InTaO₄ (indium tantalate) (space group I4₁md, No. 109), neutral O monovacancy (VO) (next to 1 In and 2 Ta), supercell size: 24 atoms | MVS | onset of the high-absorption region (α ≥ 10/μm) 2.616 eV | spectral reflectance at 589 nm 17.18 % | optical constant n at 589 nm 2.416 | absorption index k at 589 nm 0.003 | optical constant n at 193 nm 2.268 | absorption index k at 193 nm 1.372
Th3P4-type Th₃As₄ | DFT (PBEsol) | onset of the high-absorption region (α ≥ 10/μm) 0.921 eV | spectral reflectance at 589 nm 51.05 % | optical constant n at 589 nm 4.824 | absorption index k at 589 nm 2.346 | optical constant n at 193 nm 1.517 | absorption index k at 193 nm 2.748
Sb₄SiSe₂S₆ (space group R3m, No. 160) | TPSSh | onset of the high-absorption region (α ≥ 10/μm) 2.213 eV | spectral reflectance at 589 nm 35.53 % | optical constant n at 589 nm 3.922 | absorption index k at 589 nm 0.329 | optical constant n at 193 nm 1.568 | absorption index k at 193 nm 2.180
RbAlSe2 (space group C2/c) | HSE06 hybrid DFT | onset of the high-absorption region (α ≥ 10/μm) 4.792 eV | spectral reflectance at 589 nm 11.43 % | optical constant n at 589 nm 2.022 | absorption index k at 589 nm 0.000 | optical constant n at 193 nm 2.596 | absorption index k at 193 nm 1.144
MgYGaS₄ (space group Imma, No. 74), neutral S monovacancy (VS) (next to 1 Ga, 1 Mg and 2 Y), supercell size: 28 atoms | DFT (PBEsol) | onset of the high-absorption region (α ≥ 10/μm) 2.371 eV | spectral reflectance at 589 nm 25.05 % | optical constant n at 589 nm 2.963 | absorption index k at 589 nm 0.326 | optical constant n at 193 nm 2.318 | absorption index k at 193 nm 1.830
IrBiSe (space group P213) | TASK | onset of the high-absorption region (α ≥ 10/μm) 1.585 eV | spectral reflectance at 589 nm 54.75 % | optical constant n at 589 nm 5.572 | absorption index k at 589 nm 2.464 | optical constant n at 193 nm 1.776 | absorption index k at 193 nm 2.343
wurtz-stannite Ag2HgGeS4 (space group Pmn21) | DFT (PBEsol) | onset of the high-absorption region (α ≥ 10/μm) 1.864 eV | spectral reflectance at 589 nm 28.37 % | optical constant n at 589 nm 3.157 | absorption index k at 589 nm 0.591 | optical constant n at 193 nm 2.129 | absorption index k at 193 nm 1.730
LiCaSb (space group Pnma, No. 62) | v2-sregTM | onset of the high-absorption region (α ≥ 10/μm) 2.017 eV | spectral reflectance at 589 nm 38.61 % | optical constant n at 589 nm 4.199 | absorption index k at 589 nm 0.573 | optical constant n at 193 nm 1.071 | absorption index k at 193 nm 1.931
RhPSe (space group P2₁3, No. 198) | AM05 | onset of the high-absorption region (α ≥ 10/μm) 1.670 eV | spectral reflectance at 589 nm 53.16 % | optical constant n at 589 nm 5.494 | absorption index k at 589 nm 2.179 | optical constant n at 193 nm 1.373 | absorption index k at 193 nm 2.097
Ag₂HgSiSe₂Te₂ (space group Aem2, No. 39) | r2SCAN meta-GGA | onset of the high-absorption region (α ≥ 10/μm) 1.711 eV | spectral reflectance at 589 nm 34.47 % | absorption index k at 589 nm 1.244 | optical constant n at 193 nm 1.745 | absorption index k at 193 nm 1.827
ScNbO₄ (scandium niobate) (space group Cmcm, No. 63) | r2SCANh | onset of the high-absorption region (α ≥ 10/μm) 5.877 eV | spectral reflectance at 589 nm 11.14 % | optical constant n at 589 nm 2.002 | absorption index k at 589 nm 0.000 | optical constant n at 193 nm 2.998 | absorption index k at 193 nm 0.700
Bi₄Y₃InO₁₂ (space group P1, No. 1) | r2SCAN meta-GGA | onset of the high-absorption region (α ≥ 10/μm) 3.784 eV | spectral reflectance at 589 nm 16.80 % | optical constant n at 589 nm 2.389 | absorption index k at 589 nm 0.000 | optical constant n at 193 nm 2.239 | absorption index k at 193 nm 1.467